DFT results

Within r2SCAN+rVV10, Ga(NO2)(NO3)4 [I-4] is found to have a magnetic moment of 0.00 μB/atom.
Cu₃AuGa₄Te₈ [No. 1] was studied in HSE06, where its theoretical band gap with spin-orbit coupling equals 0.89 eV.
Within the study of a defect (r2SCAN, against HSE06's band edges), a vanadium substitutional on titanium in orthorhombic calcium titanate [No. 62] is found to have a defect's formation energy in mid-gap, under the growth that favours it of -0.58 eV and a defect's formation energy in mid-gap on its cheapest site, under the growth that favours it of -0.58 eV.
tetragonal barium peroxide [No. 139] (start: r²SCAN, carriers: holes) was studied in G0W0 from r2SCAN, with spin-orbit coupling where it matters, averaged at 300 K, over all directions, where its mean hole mass by G0W0 equals 2.81 mₑ.